r2SCAN meta-GGA gives monoclinic BeCsF<sub>4</sub>Rb [P2<sub>1</sub>/m] a number of electrons in occupied 5p states per Cs atom of 5.9, a band center ε_5p − E<sub>VBM</sub> of occupied Cs states of -4.59 eV, a number of electrons in occupied 4p states per Rb atom of 5.9, a band center ε_4p − E<sub>VBM</sub> of occupied Rb states of -6.89 eV, a number of electrons in occupied 2p states per F atom of 5.7 and a band center ε_2p − E<sub>VBM</sub> of occupied F states of -1.11 eV.
r2SCAN+rVV10 gives hexagonal Cm<sub>2</sub>Cu<sub>2</sub>I [P-6m2] a mean atomic volume of 24.9 Å^3/atom.
r2SCAN+U gives monoclinic Fe<sub>2</sub>O<sub>5</sub>Te [P2<sub>1</sub>/c] a number of electrons in occupied 2p states per O atom of 5.1 and a band center ε_2p − E<sub>VBM</sub> of occupied O states of -2.93 eV.
r2SCAN+rVV10 gives triclinic C<sub>4</sub>H<sub>10</sub>CaN<sub>2</sub>O<sub>5</sub> [P-1] a Bader partial charge averaged over Ca sites of 1.65 e, a Bader partial charge averaged over C sites of 1.02 e, a Bader partial charge averaged over O sites of -1.30 e, a Bader partial charge averaged over N sites of -1.17 e and a Bader partial charge averaged over H sites of 0.31 e.
r2SCAN meta-GGA predicts that rhombohedral Cr<sub>3</sub>Cu<sub>2</sub>NiSe<sub>8</sub> [R-3m] has an EFG tensor eigenvalue V<sub>zz</sub> for Cu of 0.64 ×10²¹ V/m², an electric field gradient asymmetry η at the copper nucleus of 0.00, an absolute value of the nuclear quadrupole coupling constant of copper of 3.42 MHz, a maximum copper nuclear quadrupole resonance (NQR) frequency of 1.71 MHz, an EFG tensor eigenvalue V<sub>zz</sub> for Ni of -1.16 ×10²¹ V/m² and an electric field gradient asymmetry η at the nickel nucleus of 0.00.
r2SCAN shifted to the HSE06 gap gives monoclinic AgF<sub>4</sub>Zn [P2<sub>1</sub>/c] a RI (λ = 589 nm, ⊥ ab plane) of 1.72, a refractive index for 589 nm light polarised parallel to the a-axis of 1.97 and a n<sub>b</sub>(589 nm) of 1.98.
r2SCAN meta-GGA predicts that tetragonal CuLaY<sub>2</sub> [P4mm] has a d<sub>NN</sub>(Y–Cu) of 2.95 Å, a d<sub>NN</sub>(La–Cu) of 3.21 Å and a NN Y–Y separation of 3.58 Å.
HSE06 hybrid DFT gives orthorhombic BaSi<sub>4</sub>Sr [C222<sub>1</sub>] a theoretical band gap of 0.11 eV.